{"compound": "Zn3Se2S", "space_group": "Cc", "method": "r2SCAN with HSE06 band edges", "p-type doping limit above the VBM [eV]": -0.41, "EC − EF at the n-type dopability limit [eV]": -0.06}
{"compound": "Sn7TiO16", "space_group": "Immm", "method": "r2SCAN with HSE06 band edges", "remark": "only lower bounds", "p-type doping limit above the VBM [eV]": 0.79, "EC − EF at the n-type dopability limit [eV]": -1.33}
{"compound": "ordered Hg0.5Cd0.5O", "space_group": "C2/m", "method": "r2SCAN with HSE06 band edges", "remark": "The perfect crystal gains by a distortion that a defect or a carrier set off in the larger supercell, so it is probably unstable at 0 K, and these numbers are for the undistorted form", "p-type doping limit above the VBM [eV]": -0.13, "EC − EF at the n-type dopability limit [eV]": -1.10}
{"compound": "MgCdSi2P4", "space_group": "I-4", "method": "r2SCAN with HSE06 band edges", "p-type doping limit above the VBM [eV]": 0.23, "EC − EF at the n-type dopability limit [eV]": -0.20}
{"compound": "huntite-type yttrium aluminum borate", "method": "r2SCAN with HSE06 band edges", "remark": "only lower bounds", "p-type doping limit above the VBM [eV]": 1.17, "EC − EF at the n-type dopability limit [eV]": 1.72}
{"compound": "silicon pyrophosphate (SiP2O7)", "space_group": "P63/m", "method": "r2SCAN with HSE06 band edges", "remark": "only lower bounds", "p-type doping limit above the VBM [eV]": 1.17}
{"compound": "LuRbO2", "space_group": "R-3m", "method": "r2SCAN with HSE06 band edges", "p-type doping limit above the VBM [eV]": 0.23, "EC − EF at the n-type dopability limit [eV]": 1.47}
{"compound": "ordered Mg0.5Cd0.5Se", "space_group": "P-4m2", "method": "r2SCAN+rVV10 with HSE06 band edges", "p-type doping limit above the VBM [eV]": 0.12, "EC − EF at the n-type dopability limit [eV]": -0.49}
{"compound": "Na2Ge3P3", "space_group": "C2/m", "method": "r2SCAN with HSE06 band edges", "p-type doping limit above the VBM [eV]": 0.01, "EC − EF at the n-type dopability limit [eV]": 0.41}
{"compound": "Zr7Ba2O16", "space_group": "R-3", "method": "r2SCAN with HSE06 band edges", "p-type doping limit above the VBM [eV]": 1.72, "EC − EF at the n-type dopability limit [eV]": 0.50}
{"compound": "Y2MoO3(SeO3)3", "space_group": "P-1", "method": "r2SCAN with HSE06 band edges", "p-type doping limit above the VBM [eV]": 1.05, "EC − EF at the n-type dopability limit [eV]": 0.83}
{"compound": "NASICON-type NaHf2As3O12", "method": "r2SCAN with HSE06 band edges", "remark": "only lower bounds", "p-type doping limit above the VBM [eV]": 1.78}